Simulation summary

Compound; Symmetry; measured; Functional; Formation energy from the elements [eV atom⁻¹]
Li3Mg3Cu; R3m; -; r2SCAN; 0.01
PbAu2SeS; P212121; -; r²SCAN+rVV10; -0.27
LiAl(SO4)2 (lithium aluminum sulfate); Cm; -; r2SCAN; -2.00
NaWAsO6; P312; -; r2SCAN; -1.86
PbMg2Cl6; P-31m; -; r²SCAN+rVV10; -1.91
chalcopyrite silver indium diselenide; -; formation enthalpy -241.8 kJ/mol; HSE06+D3; -0.48
CdTe2; Pa-3; -; r²SCAN+rVV10; -0.31
LiCo2InS4; P-3m1; -; r²SCAN+rVV10; -0.75
Cs2LiYBr6 (CLYB); Fm-3m; -; r²SCAN+rVV10; -2.10
C15 CaPt2; Fd-3m; -; PBE; -0.94
(NO2)VF6; Cmmm; -; r²SCAN+rVV10; -2.05
Ca2Rh3Al; R-3m; -; r2SCAN; -0.65
RbAlH2; Cmcm; -; r2SCAN; -0.25
Sc2TiNi2Si3; Cmcm; -; PBE; -0.83
Lu2BeB2O7; P-42_1m; -; HSE06; -3.15
K2FeF5; C2/m; -; r2SCAN; -2.91
CsTlTe; F-43m; -; PBE; -0.60
LaNiCu3Zn; P-6m2; -; r2SCAN; -0.20
Li5GeAs3; Imm2; -; r2SCAN; -0.64
CrHSeS; I4_1md; -; PBE; -0.41
IrAsBr; P-3m1; -; r²SCAN+D4; -0.38
Al3VO6; R32; -; PBE; -2.75
4H-BaMnO3; P63/mmc; -; r2SCAN; -2.61
Pb2ZnWO6; R-3; -; HSE06; -1.57
Sr2AlTaO6; I4/m; -; PBE; -3.06
Ni5SnSi3P; Cmc2_1; -; r2SCAN; -0.43
MgCr3O4; P-43n; -; HSE06; -2.12
NiSb2O6; P42/mnm; -; r2SCAN; -1.52
ordered AgI0.5Br0.5; P4/mmm; -; r²SCAN+rVV10; -0.34
PdAg2Bi3; P6_3/mcm; -; r2SCAN; -0.04
NaCrPO4; Fdd2; -; r²SCAN+U; -2.38
NaZnGe; P6_3/mmc; -; r2SCAN; -0.07